DFT results

Q: What does vdW-DF-cx give for Au2ZnAl2 [Pmmn]?
A: The N(E) within ~0.2 eV of EF is 0.232 states/eV per atom.

Q: What does vdW-DF give for Ir₂PdSn₄(101̄1) [R3̄m, no. 166] (3.6 Å thick film)?
A: The N(E) within ~0.2 eV of EF is 0.755 states/eV per atom.

Q: What does DFT (PBEsol) give for Co₂Ni(110) [I4/mmm, no. 139] (6.9 Å thick film)?
A: The N(E) within ~0.2 eV of EF is 1.253 states/eV per atom, the electron spin polarization in an energy window around EF is -74.09 % and the maximum atom-resolved spin moment is 1.882 Bohr magnetons.

Task: estimate the DFT (r2SCAN) result for D019 Co₃Pt(0001) [P6₃/mmc, no. 194] (8.2 Å thick film) (remark: doubtful).
Answer: N(E) within ~0.2 eV of EF 0.785 states/eV per atom and electron spin polarization in an energy window around EF -51.30 %

Task: estimate the DFT (PBEsol) result for LaBi₃(100) [I4/mmm, no. 139] (9.4 Å thick film).
Answer: N(E) within ~0.2 eV of EF 0.666 states/eV per atom

Task: estimate the DFT (PBEsol) result for AgCuAl₄(112̄0) [P3m1, no. 156] (8.5 Å thick film) (remark: doubtful).
Answer: N(E) within ~0.2 eV of EF 0.319 states/eV per atom

Task: estimate the hybrid DFT (HSE06) result for Sc₃FeC₄(100) [Immm, no. 71] (5.0 Å thick film).
Answer: N(E) within ~0.2 eV of EF 0.236 states/eV per atom, electron spin polarization in an energy window around EF 59.02 % and maximum atom-resolved spin moment 3.025 Bohr magnetons

Task: estimate the r²SCAN+rVV10 result for the (001) surface of Ag2Zn8Ga [C2/m] (12.7 Å film).
Answer: N(E) within ~0.2 eV of EF 0.259 states/eV per atom

Task: estimate the hybrid DFT (HSE06) result for the (110) surface of Mg4In3Ga [P4/mmm] (9.1 Å film).
Answer: N(E) within ~0.2 eV of EF 0.386 states/eV per atom

Q: What does mBEEF give for CaRuB(100) [P4/nmm, no. 129] (9.9 Å thick film)?
A: The N(E) within ~0.2 eV of EF is 0.501 states/eV per atom.

Q: What does r²SCAN+rVV10 give for YScZnIn [F4̄3m, no. 216]?
A: The N(E) within ~0.2 eV of EF is 0.678 states/eV per atom and the average Fermi velocity is 3.426 10⁵ m/s.

Q: What does r²SCAN+SOC give for ZrInSn(001) [Cmcm, no. 63] (6.2 Å thick film)?
A: The N(E) within ~0.2 eV of EF is 0.680 states/eV per atom.

Task: estimate the hybrid DFT (HSE06) result for Au₅Ag₆Sn(001) [Immm, no. 71] (18.4 Å thick film) (remark: doubtful).
Answer: N(E) within ~0.2 eV of EF 0.263 states/eV per atom

Task: estimate the DFT (PBEsol) result for the (100) surface of Ta4AlGe [I422] (6.2 Å film).
Answer: N(E) within ~0.2 eV of EF 1.123 states/eV per atom

Q: What does vdW-DF2 give for Mg₂Rh₆C(111) [Fm3̄m, no. 225] (4.5 Å thick film)?
A: The N(E) within ~0.2 eV of EF is 1.249 states/eV per atom.

Q: What does LDA+SOC give for Ti₅Ge(010) [Cmmm, no. 65] (19.1 Å thick film)?
A: The N(E) within ~0.2 eV of EF is 1.440 states/eV per atom.